DFT results

[transition-state theory on optB88-vdW//r2SCAN+rVV10] clean (0001) surface of ruthenium, reaction PC4H11O3* + PC4H10O3* → P2C8H19O5* + H2O* at a full inhibitor layer of butylphosphonic acid (bound by BuPO3H2 → PC4H10O3* + ½ H2; 5.7 per nm²), surface cell area 1.57 nm² (remark: r2SCAN+rVV10 missed its lab check on layers' densities and losses; a lower path may exist; faster ways of decomposing weren't searched; other bonds change too; the product can fall back, so it assumes a further step that takes 1 s; the products may lie far above their lowest places; with estimated vibrations): log₁₀ of the net reaction rate per surface site (s⁻¹) at 150 °C, side reactions ignored = -10.6, log₁₀ of the net reaction rate per surface site (s⁻¹) at 250 °C, side reactions ignored = -8.6, log₁₀ of the net reaction rate per surface site (s⁻¹) at 350 °C, side reactions ignored = -7.2, log₁₀ of the net reaction rate per surface site (s⁻¹) at 450 °C, side reactions ignored = -6.2
[transition-state theory on optB88-vdW//r2SCAN+rVV10 (no better than guessing on published processes)] Si0.5Ge0.5(100)-(2×1) with one H on each dimer atom versus amorphous SiO2 with 4.1 OH per nm², initial uptake of Si3H8 with no inhibitor, precursor gas at 10 Pa (remark: r2SCAN+rVV10 missed its lab check on sticking probabilities; first steps on ideal surfaces, not a film's selectivity; one patch of a glass that a learned potential made; the slab has a lower form; this approach missed its lab check on selectivity): log10 of the uptake rate on SiGe:H relative to that on SiO2, 400 °C = -2.5, log10 of the uptake rate on SiGe:H relative to that on SiO2, 500 °C = -2.0, log10 of the uptake rate on SiGe:H relative to that on SiO2, 600 °C = -1.7
[transition-state theory on r2SCAN+rVV10] TiN(111) with θ(O) = 1 at the next N sites and θ(H) = 1/3 on top of the O, reaction C5H13O3Si* + H2 → C5H14O3Si + H* at a full inhibitor layer of trimethoxy(propyl)silane (bound by Si(nPr)(OMe)3 + H* → SiC5H13O2* + CH4O; 1.8 per nm²), lateral cell area 1.62 nm², under 10 Pa of gas (remark: this method missed its lab check on layers' densities and losses): log₁₀ of the net reaction rate per surface site (s⁻¹) at 150 °C, side reactions ignored = -26.8, log₁₀ of the net reaction rate per surface site (s⁻¹) at 250 °C, side reactions ignored = -21.2, log₁₀ of the net reaction rate per surface site (s⁻¹) at 350 °C, side reactions ignored = -17.3, log₁₀ of the net reaction rate per surface site (s⁻¹) at 450 °C, side reactions ignored = -14.6
[transition-state theory on r2SCAN+rVV10] clean (110) surface of molybdenum, reaction Ta(NtBu)(NMe2)3 → C10H26N4Ta* + H* (by C-H scission; Ta(NtBu)(NMe2)3 = (tert-butylimido)tris(dimethylamido)tantalum) at a full inhibitor layer of (dimethylamino)trimethylsilane (bound by SiMe3(NMe2) → SiC5H14N* + ½ H2; 2.0 per nm²), lateral cell area 1.54 nm², under 10 Pa of gas (remark: not checked against measurements; a product has no bond to the surface, and might desorb; with estimated vibrations): log10(k_−1/s⁻¹) for the reverse step at 250 °C = 7.5
[transition-state theory on rev-vdW-DF2//r2SCAN+rVV10] amorphous HfO2 with 6.7 OH per nm², Ge2H6 adsorbed, 1.19 nm² cell (remark: not checked against measurements; one patch of a glass that a learned potential made): Arrhenius parameter Ea of molecular desorption at 250 °C = 0.39 eV, log10 k_des (k_des in s⁻¹) for desorption of the intact molecule at 150 °C = 10.7, log10 k_des (k_des in s⁻¹) for desorption of the intact molecule at 250 °C = 11.7, log10 k_des (k_des in s⁻¹) for desorption of the intact molecule at 350 °C = 12.2, log10 k_des (k_des in s⁻¹) for desorption of the intact molecule at 450 °C = 12.6
[r2SCAN+rVV10] a-SiO2 with an OH site density of 4.1 sites/nm², reaction OH* + Si(OH)(OtBu)3 → C12H27O4Si* + H2O (Si(OH)(OtBu)3 = tris(tert-butoxy)(hydroxy)silane) at a full inhibitor layer of (dimethylamino)trimethylsilane (bound by SiMe3(NMe2) + H* → SiC3H9* + C2H7N; 2.8 per nm²), surface cell area 1.45 nm² (remark: one patch of a glass that a learned potential made; the slab has a lower form): partial charge of the reacting Si atom at the transition state from Bader analysis = 3.33 e, partial charge of the reacting H atom at the transition state from Bader analysis = 0.66 e
[transition-state theory on rev-vdW-DF2//r2SCAN+rVV10] hydroxylated rutile SnO2(110), with 4.7 terminal OH and 4.7 bridging OH per nm², reaction O-H* + HfCl4 → O-HfCl3* + HCl at a full inhibitor layer of (dimethylamino)trimethylsilane (bound by SiMe3(NMe2) + H* → SiC3H9* + C2H7N; 2.3 per nm²), 1.29 nm² cell, gas at 10 Pa (remark: not checked against measurements; from a constrained structure, not a true saddle; sensitive to the slab's thickness; with estimated vibrations): log10 k_fwd (k_fwd in s⁻¹, adsorbed reactant) at 250 °C = -6.6
[optB88-vdW//r2SCAN+rVV10] amorphous Si3N4, surface groups: 4.3 NH2/nm² + 4.3 NH/nm², reaction [C6H5O]* + Hf(NMe2)4 → NMe2* + [C6H5O]Hf(NMe2)3 (Hf(NMe2)4 = tetrakis(dimethylamido)hafnium) at a full inhibitor layer of phenol (bound by phenol → C6H5O* + H*; 1.7 per nm²), surface cell area 1.16 nm² (remark: not checked against measurements; its edge-sharing tetrahedra may be unusually reactive; one patch of a glass that a learned potential made; the slab has a lower form): reaction energy with the products still adsorbed, referenced to the separated reactants = -1.16 eV, energy of the separated products relative to the separated reactants = -0.04 eV
[optB88-vdW//r2SCAN+rVV10] clean (110) surface of tungsten, reaction HfCp(OMe)3 → Hf(C5H5)(OMe)2* + OMe* (HfCp(OMe)3 = (cyclopentadienyl)trimethoxohafnium) at a full inhibitor layer of aniline (bound by aniline → C6H6N* + ½ H2; 2.7 per nm²), surface cell area 1.48 nm² (remark: not checked against measurements; from a constrained structure, not a true saddle): transition-state level, with the zero of energy at the separated reactants = 2.07 eV, reaction barrier from the adsorbed state = 3.11 eV, ΔETS = ETS(with inhibitor) − ETS(without inhibitor), best site on each surface = 4.89 eV
[transition-state theory on optB88-vdW//r2SCAN+rVV10] clean (111) surface of rhodium, reaction SiMe3(NMe2) → SiMe3* + NMe2* (SiMe3(NMe2) = (dimethylamino)trimethylsilane), lateral cell area 0.99 nm², under 10 Pa of gas (remark: r2SCAN+rVV10 missed its lab check on sticking probabilities; from a constrained structure, not a true saddle; its electronic state is in doubt; r2SCAN+rVV10's magnetism here may be an artefact; with estimated vibrations): log10 k_fwd (k_fwd in s⁻¹, adsorbed reactant) at 250 °C = 10.5
[ωB97M-V//r2SCAN+rVV10] (0001) facet of wurtzite-type ZnO bearing 5.6 bridging hydroxyl (OH) groups per square nanometer, bis(ethylcyclopentadienyl)ruthenium adsorbed, surface cell area 1.08 nm² (remark: not checked against measurements; the polar slab has an unscreened field): E_ads of the molecule (negative = bound) = -1.19 eV
[transition-state theory on rev-vdW-DF2//r2SCAN+rVV10] clean (111) surface of iridium, reaction [C5H14NSi]* + Hf(NMe2)4 → NMe2* + [C5H14NSi]Hf(NMe2)3* (Hf(NMe2)4 = tetrakis(dimethylamido)hafnium) at a full inhibitor layer of (dimethylamino)trimethylsilane (bound by SiMe3(NMe2) → SiC5H14N* + ½ H2; 1.9 per nm²), lateral cell area 1.59 nm², under 10 Pa of gas (remark: not checked against measurements; the product can fall back, so it assumes a further step that takes 1 s; with estimated vibrations): log₁₀ of the net reaction rate per surface site (s⁻¹) at 150 °C, side reactions ignored = -30.6, log₁₀ of the net reaction rate per surface site (s⁻¹) at 250 °C, side reactions ignored = -28.7, log₁₀ of the net reaction rate per surface site (s⁻¹) at 350 °C, side reactions ignored = -27.4
[optB88-vdW//r2SCAN+rVV10] a-Al2O3 with an OH site density of 7.2 sites/nm², reaction O-H* + MoO2Cl2 → O-MoO2Cl* + HCl at a full inhibitor layer of butylsilane (bound by SiH3(nBu) + H* → SiC4H11* + H2; 2.7 per nm²), less one molecule per cell,, surface cell area 1.11 nm² (remark: not checked against measurements; a higher saddle may lie on the way; an unconfirmed saddle; one patch of a glass that a learned potential made; the slab has a lower form): transition-state level, with the zero of energy at the separated reactants = -0.32 eV, reaction barrier from the adsorbed state = 0.39 eV
[rev-vdW-DF2//r2SCAN+rVV10] clean (111) surface of copper, reaction HfCp(NMe2)3 → C11H22HfN3* + H* (by C-H scission; HfCp(NMe2)3 = (cyclopentadienyl)tris(dimethylamido)hafnium) at a full inhibitor layer of octylphosphonic acid (bound by OctPO3H2 → PC8H18O3* + ½ H2; 5.4 per nm²), surface cell area 1.48 nm² (remark: not checked against measurements; a surface atom is drawn up, over an unknown barrier; from a constrained structure, not a true saddle; its electronic state is in doubt): transition-state level, with the zero of energy at the separated reactants = 3.95 eV, reaction barrier from the adsorbed state = 4.46 eV, ΔETS = ETS(with inhibitor) − ETS(without inhibitor), best site on each surface = 4.30 eV
[r2SCAN+rVV10] bare TaN(100), cubic phase, distorted, acetylacetone (enol) adsorbed, surface cell area 1.54 nm² (remark: not checked against measurements; a structure isn't fully relaxed; the ideal slab's distortion is peculiar to this cell): E_ads of the molecule (negative = bound) = -3.48 eV
[r2SCAN+rVV10] clean (111) surface of platinum, (cyclopentadienyl)tris(dimethylamido)hafnium adsorbed, surface cell area 1.07 nm² (remark: its electronic state is in doubt): adsorption-induced change in cell dipole moment, positive with the positive end outward = 1.45 e Å, adsorption-induced change in work function, ΔW = -2.46 eV, zero-point correction to the adsorption energy, ΔE_ZPE = 0.10 eV, entropy of adsorption in the harmonic approximation at 250 °C and 1 bar = -297 J/(mol K)